Computed values

Ga6Se5S (P3m1), +2.4% uniaxial strain along [1-100]
functional: rVV10
lowest optical phonon frequency at Γ (imaginary shown as negative): 15.85 1/cm

triclinic Cl$_{4}$I$_{2}$KNa (P-1)
functional: DFT (PBEsol)
orientationally averaged electronic relative permittivity ε$_{r}$,∞: 3.271
directionally averaged long-wavelength refractive index: 1.808

tetragonal O$_{2}$SrTeZr (P4mm)
functional: DFT (PBEsol)
conduction-band effective mass: 0.39 mₑ

hexagonal HfS (P6$_{3}$/mmc)
functional: SCAN+rVV10
average volume per atom: 17 A^3/atom

monoclinic Ag$_{2}$SSiSrTe$_{3}$ (Cm), on the lattice of BaAg2SiSTe3
functional: DFT (r2SCAN)
remark: without LO-TO splitting
ω$_{max}$(Γ): 492 1/cm

monoclinic AlCu$_{2}$Pt (P2/m)
functional: DFT (PBEsol)
bulk modulus B$_{0}$: 182 GPa

cubic As$_{3}$BiGa$_{4}$ (P-43m)
functional: hybrid DFT (HSE06)
average volume per atom: 25 A^3/atom

monoclinic PPb (C2/m)
functional: rVV10
lowest optical phonon frequency at Γ (imaginary shown as negative): -39.24 1/cm

trigonal MoNbSe$_{3}$Te (P3m1), -3% biaxial strain in the (0001) plane
functional: r2SCAN+D3(BJ)
strain component in the direction normal to (0001): 1.454 %

Mg2C3 (Pnnm), -2.4% biaxial strain in the (001) plane
functional: DFT (PBEsol)
E$_{strain}$: 8.757 meV/atom
mean in-plane stress (negative in compression): -4.562 GPa

rhombohedral Ru$_{3}$Si$_{4}$W (R3)
functional: DFT (LDA)
theoretical band gap: 0.0 eV

MgHgO2 (C2/c)
functional: SevenNet-l3i5 (machine-learned potential)
Voigt–Reuss–Hill shear modulus: 33.47 GPa
Young's modulus (Voigt–Reuss–Hill average): 89.43 GPa
Poisson's ratio (Voigt–Reuss–Hill average): 0.336
aggregate compressional wave velocity V$_{P}$: 4.194 km s⁻¹
shear sound speed (polycrystalline): 2.084 km s⁻¹
Θ$_{D}$ (elastic): 290.0 K

rhombohedral BaO$_{3}$Ti, -1.6% biaxial strain in the (11-20) plane
functional: DFT (r2SCAN)
E$_{strain}$: 5.818 meV/atom
mean in-plane stress (negative in compression): -4.629 GPa

rhombohedral Ag$_{2}$CsF$_{6}$Rh (R-3), +0.8% uniaxial strain along [11-20]
functional: DFT (PBEsol)
lowest optical phonon frequency at Γ (imaginary shown as negative): 40.91 1/cm
orientationally averaged electronic relative permittivity ε$_{r}$,∞: 3.296
directionally averaged long-wavelength refractive index: 1.815

trigonal MoN$_{4}$Ta$_{2}$W (P3m1)
functional: PET-OMAD-S (machine-learned potential)
heat of formation: -0.9 eV atom⁻¹

Cu2CdSnTe4 (I-42m)
functional: DFT (r2SCAN)
theoretical band gap: 0.2 eV